compound	symmetry	system	functional	remark	result
triclinic Ge4Se3S	P-1, no. 2	Rh substitutional on Ge, ordered alloy phase, 2i site with 1 S and 2 Se in the first coordination shell, ⟨d⟩ = 2.53 Å, atoms exchanged with pure-element reservoirs	HSE06	a hybrid suits this metal reservoir poorly; not checked against measurements	E_f(q = +1, E_F = E_VBM) -0.40 eV; E_f(q = -2, E_F = E_VBM) 1.91 eV; E_f(q = -3, E_F = E_VBM) 3.16 eV
F in place of N at the 180° domain wall on (21-30) in wurtzite GaN	-	an IDB* with a kink every 2½ cells, whose step moves those kinks, charge +2, one defect per 87 Å² of wall	r2SCAN on r2SCAN+rVV10 geometries	not checked against measurements; uncorrected for its images' field, which can attract the wall	E_a for the wall step through the defect, easier direction 0.717 eV; migration barrier for the domain-wall step through the defect, harder direction 0.724 eV; overall DW propagation barrier across the defect site (easier direction) 1.482 eV; maximum cumulative energy rise as the domain wall passes the defect, harder direction 1.576 eV
amorphous Ga-Zn-O with Ga:Zn = 5:1	-	O atom (bonded to 4 Ga; to 3 Ga without the defect; 3.62 Å from the defect) at an O vacancy with two H 2.7 and 4.2 Å away (charge +2; as one H on metal and a hydroxyl; the missing O was bonded to 3 Ga; the metals nearest to the vacant site are Ga at 2.0 Å, Ga at 2.1 Å, Ga at 2.4 Å, Ga at 2.8 Å and Ga at 3.4 Å)	LAK on r2SCAN geometries	such values missed their lab check; a learned potential made the glass	¹⁷O C_Q 2.19 MHz
Zn-Ge co-doped wurtzite GaN with 25% Zn and 25% Ge on the cation sites	-	no applied stress, one SQS realization with cell contents Ga24Zn12Ge12N48	LDA	not checked against measurements	c-axis longitudinal speed of sound under open-circuit conditions 7.91 km/s
F- and NH-terminated amorphous Si3N4 (4.3 and 4.3 per nm², respectively)	-	C atom (bonded to H and 2 C; one of 3 alike) of intact adsorbed pyridine, areal coverage of 0.86 per square nanometer	r2SCAN on r2SCAN+rVV10 geometries	one small patch, and a learned potential made the glass; the surface is metastable, as it has a lower form	ground-state q_Bader(C) 0.14 e; max–min spread in initial-state C 1s chemical shifts among like atoms 0.32 eV
the gas-phase protolysis Rh(hfac)(CO)2 + N2H4 → Rh(NH2NH)(CO)2 + Hhfac	-	Hhfac: hexafluoroacetylacetone (enol), hfac: hexafluoroacetylacetonate	r2SCAN-D4//ωB97X-D3(BJ)	the same calculation in ωB97M-V missed its lab check on transition metals' reaction enthalpies	reaction enthalpy ΔH_r (298 K) 66.3 kJ/mol
diamond cubic silicon	Fd-3m, no. 227	substitutional Pt complexed with H at an interstitial site, ground-state configuration in each charge state	HSE06	the spin is unsure	defect level E(0/-1) − E_v, hydrostatic strain with ΔV/V₀ = -1.5% 0.686 eV; defect level E(0/-1) − E_v, hydrostatic strain with ΔV/V₀ = +1.5% 0.697 eV; ε(0/-1) − E_VBM at -2% (001) biaxial strain, lowest-energy orientation 0.499 eV; (0/-1) charge transition level above the VBM at -1% strain under uniaxial stress along [110], most favorable defect orientation 0.572 eV
perovskite BaTiO3 with 1 Al for Ti and 1 Nb for Ti in 8 formula units	-	lowest arrangement found, stress-free, space group Cm, pseudocubic axes a ≤ b ≤ c	PBEsol	not checked against measurements	cell length a 3.981 Å; b-axis length 3.981 Å; cell parameter along the c axis 3.989 Å; V_cell/Z 63.23 Å^3; mean metal–anion–metal bridging angle between octahedra 175.2 °; greatest deviation of any interaxial angle from 90° 0.1 °
HfZrO4	Pc	Si on Hf's site next to Si on Hf's site, polar orthorhombic phase, Hf and Zr in alternate (001) planes, charge +1, spin 1/2, about C1 symmetry, nucleus: O with 1 Si at 1.65 Å and 2 Zr at 2.18 to 2.34 Å, 2.56 Å from the atom with the most spin	HSE06	a lower, rearranged state exists	¹⁷O principal hyperfine coupling constant (smallest in magnitude) -5.46 MHz; intermediate-magnitude principal value of the ¹⁷O hyperfine tensor -5.74 MHz; ¹⁷O A-tensor eigenvalue of largest magnitude -33.5 MHz; core contribution to the ¹⁷O Fermi contact term 7.48 MHz
amorphous In-Ga-Zn oxide (In:Ga:Zn = 5:1:6)	-	O atom (neighbours Ga at 1.82 Å (which has 5 O), Zn at 1.94 Å (4 O), In at 2.10 Å (6 O)), defect-free, quenched sample 6	LAK ΔSCF on r2SCAN geometries	not checked against measurements; a learned potential made the glass	O 1s BE shift vs. mean O BE of the defect-free film 0.01 eV
Zr-for-Al substitution at the Σ5 (310)[001] symmetric tilt grain boundary in RhAl of CsCl type	-	replacing Al at the most open boundary site, coverage of one solute atom per 0.84 nm²	r2SCAN	not checked against measurements	impurity segregation energy with respect to a substitutional lattice site in bulk RhAl (negative if bound) -1.20 eV
Mn-for-Ni substitution at the (111) twin interface in MnP-type NiSi	-	solute at the most compressed Ni site of the GB, 1 atom per 1.14 nm²	r2SCAN	not checked against measurements	impurity segregation energy with respect to a substitutional lattice site in bulk NiSi (negative if bound) 0.19 eV
amorphous HfO2 with 6.7 OH per nm²	-	band of the O-H stretch of weakly hydrogen-bonded OH bonded to two Hf (the lower in wavenumber of 2 such; one mode per cell) at the reacting site after the step O-H* + HfCl4 → O-HfCl3* + HCl, 1.2 nm² cell	r2SCAN+rVV10	not checked against measurements; one small patch, and a learned potential made the glass; the product may have lower forms	I_IR per cell (E ⊥ surface) 69 km/mol
amorphous In-Ga-O with In:Ga = 1:5	-	O atom (bonded to 3 Ga; 3.05 Å from the defect) at an O vacancy (charge 0; the missing O was bonded to 1 In and 2 Ga; nearest metals Ga at 1.3 Å, Ga at 1.4 Å, In at 2.6 Å, Ga at 3.3 Å and In at 3.7 Å)	LAK on r2SCAN geometries	such values missed their lab check; a learned potential made the glass	¹⁷O C_Q 5.35 MHz
gaseous Mn(OH)(Me-amd)	-	name: (N,N'-dimethylacetamidinato)(hydroxo)manganese	ωB97M-V//ωB97X-D3(BJ)	not checked against measurements	adiabatic IE 7.27 eV
amorphous mixed oxide of indium, gallium and zinc in the atomic proportions 4:1:1	-	O atom (bonded to 4 In at 2.01 to 2.55 Å), sample 7, generated by quenching, no defect introduced	HSE06 on r2SCAN geometries	such values missed their lab check; a learned potential made the glass	¹⁷O C_Q 3.91 MHz
amorphous Al2O3 surface with OH at an areal density of 7.2 nm⁻²	-	C atom (bonded to 3 H and C; one of 4 alike) of intact adsorbed Hf(OEt)4, areal coverage of 0.45 per square nanometer	PBEsol ΔSCF on r2SCAN+rVV10 geometries	its lab check passed, but had no case like this; one small patch, and a learned potential made the glass; the surface is metastable, as it has a lower form; a bond of the surface opens	C 1s BE (vs. E_vac of the adsorbate-free surface, one-point calibration to experiment) 289.73 eV
Ti-doped InAs (F-43m, 5.6×10²⁰ cm⁻³, 3.12% of In sites substituted)	-	neutral dopant superlattice, lattice fixed at the undoped r2SCAN+rVV10 value, -42m site, without SOC	LAK on r2SCAN geometries	not checked against measurements; another form is close in energy, and other methods may prefer it	calculated centroid of the majority-spin Ti d-derived in-gap level, measured from the valence band maximum 0.49 eV; calculated E_min(Ti d, majority spin, gap) − E_VBM 0.47 eV; calculated highest energy of the majority-spin Ti d-like gap state above the top of the valence band 0.54 eV; filling of the majority-spin titanium d level in the gap 100 %; localisation on the Ti atom of the majority-spin in-gap Ti d band 77 %
cubic silicon carbide	F-43m, no. 216	oxygen interstitial at the Si-core Lomer edge dislocation, Burgers vector 1/2⟨110⟩, line along ⟨110⟩, glide plane (001), core structure: 5/7 ring, one defect per 12.3 Å of line	HSE06 on r2SCAN geometries	the same calculation in r2SCAN missed its lab check in Si; the crystal between the cell's cores is strongly sheared	dislocation binding energy of the defect with charge 0, positive if attractive 4.41 eV
In substituting for Hf near the a-HfO2/a-In3GaZn2O8 interface	-	5.6 Å deep in the a-HfO2 layer measured from interface 2, bonded to 6 O	HSE06	one site in one model	net spin polarization N↑ − N↓ in charge state +1 0.00 μB; shortest bond distance from the In atom, to a neighbouring O, charge state +1 2.049 Å; intrinsic atomic orbital charge, In atom, q = +1 1.17 e
F-terminated Si0.5Ge0.5(100)-(2×1) surface with one F per dimer atom	-	etch step (*Ge)GeF3 + H(g) → *Ge• + GeHF3(g) (H• breaking the last Ge-Ge back bond; once the site has reacted with 2 F2), 1.22 nm² supercell	r2SCAN+rVV10	not checked against measurements; its electronic state is in doubt; one random arrangement of the alloy	energy of the adsorbed products relative to the separated reactants, before desorption -1.77 eV; energy to desorb the gaseous product 0.70 eV
SrTiO3 (perovskite, 8 f.u. cell, 4 Ba in place of Sr)	-	one quasi-random cell, (111) film at 0% biaxial strain, space group Cc, pseudocubic axes a ≤ b ≤ c	LDA	not checked against measurements; for one orientation of the dopants; the cell is polar, so this may be a frozen ferroelectric's response; omits the quantum motion that keeps real SrTiO3 non-polar; includes local shifts around the defects	ionic polarisation (point-charge model, formal valences) 12.5 μC cm⁻²
zinc-blende GaAs	F-43m	N on As's site next to Sn on Ga's site, charge 0, spin 1/2, about C3v symmetry, nucleus: Ga with 4 As at 2.46 Å, 10.39 Å from the atom with the most spin, mean of 3 alike	PBEsol on HSE06 geometries	a mean over unlike nuclei or directions; the isotropic part lacks core polarization	⁶⁹Ga isotropic hyperfine coupling 49.1 MHz; ⁶⁹Ga anisotropic hyperfine parameter b (A∥ = a + 2b) 1.11 MHz
amorphous mixed oxide of indium, gallium and zinc in the atomic proportions 1:3:6	-	O atom (neighbours Ga at 1.82 Å (which has 3 O), Ga at 1.87 Å (4 O), Zn at 2.04 Å (4 O); 1.71 Å from the defect) at an O vacancy holding one H (charge 0; as H on metal; the missing O was bonded to 2 Ga and 1 Zn; nearest metals Ga at 1.7 Å, Zn at 2.0 Å, Ga at 2.3 Å, Zn at 3.2 Å and Ga at 3.3 Å)	LAK on r2SCAN geometries	a learned potential made the glass; this form is never the stable one in HSE06	spin-up minus spin-down s-electron count in the atomic PAW sphere 0.004 electrons; p spin population ρ_p inside the atom's PAW sphere 0.061 electrons
complexation of aqueous [RuO(OH)4] by H3PO4 to form [RuO2(H2PO4)(OH)(H2O)] with loss of H2O	-	ligand, in any protonation state: phosphate	r2SCAN-D4/SMD//B3LYP-D4 with 12 explicit outer waters	not checked against measurements, and ωB97M-V/SMD's mean absolute error on binding constants is 2.5 log units; a structure keeps a stray imaginary mode; a closed shell was kept, though an open one is lower	log10(K_eq) at T = 25 °C -2.8
zinc-blende AlAs	F-43m	Sn migration by the interstitial mechanism, path: the lowest for long-range travel, charge +2	HSE06	not checked against measurements	diffusion barrier 0.97 eV
aqueous oxidation of the Si-H bond of SiH(GeH3)2-H (a SiGe cluster model) by H2O2 with F⁻	-	3 more explicit waters, c(etchant) = 1 mol/L, etchant preassembled, oxidation in multiple steps	r2SCAN-D4/SMD//B3LYP-D4	this method missed its lab check; the change with temperature is unreliable	log10 of the reaction rate per bond in 1/s from the Eyring equation at 80 °C with the preassociated etchant complex at 1 M -0.4
amorphous mixed oxide of indium, gallium and zinc in the atomic proportions 1:2:1	-	O atom (neighbours Ga at 1.91 Å (which has 3 O), In at 2.09 Å (6 O), In at 2.10 Å (6 O); 3.18 Å from the defect) at an O vacancy (charge 0; the missing O was bonded to 1 In and 2 Ga; nearest metals Ga at 1.5 Å, Ga at 1.8 Å, In at 2.9 Å, In at 2.9 Å and Zn at 3.2 Å)	r2SCAN	not checked against measurements; a learned potential made the glass; with the core hole its sign may differ	O 1s BE shift (initial state only) vs. mean O BE of the defect-free film -0.10 eV; defect-induced initial-state shift in the O 1s binding energy of the same atom -0.29 eV
hexagonal ruthenium	P6_3/mmc, no. 194	F-N complex (off-center substitutional F at the Ru site, interstitial N), 96-site cell, pair separation 3.54 Å, no common host neighbours, F with 3 and N with 6 Ru neighbours	r2SCAN	-	closest N-Ru contact 1.97 Å
Ru_i in amorphous Hf2Si2O5N2	-	charge state 0, averaged over cells	r2SCAN	a learned potential made the glass	Bader charge of Ru at the migration saddle point 0.19 e; strain energy of the glass at the transition state of migration 1.81 eV
OH/H-terminated Ge(100)-(2×1) (one of each per dimer, all OH on the same side of the dimer row)	-	surface O atom (bonded to H, and to Hf of the adsorbate; donating an H bond to Cl; level with the adsorbate-free surface's top heavy atom) beside reacted HfCl4 (split into Cl3HHfO (with OH from the slab, on O) and Cl (on Ge)), areal coverage of 0.78 per square nanometer	HSE06 ΔSCF on r2SCAN+rVV10 geometries	its lab check passed, but had no case like this; other products may be lower	O 1s BE (vs. E_vac of the adsorbate-free surface, one-point calibration to experiment) 536.03 eV
MgZnO2	Pmc21	Pd on Zn's site, an ordered alloy	DD-RSH-CAM	-	nearest-neighbour distance d_NN of Pd (neighbour: O), charge +2 1.98 Å; Pd off-site displacement, q = +2 0.28 Å; nearest-neighbour distance d_NN of Pd (neighbour: O), charge +1 2.02 Å; Pd off-site displacement, q = +1 0.05 Å; nearest-neighbour distance d_NN of Pd (neighbour: O), charge 0 2.12 Å; Pd off-site displacement, q = 0 0.12 Å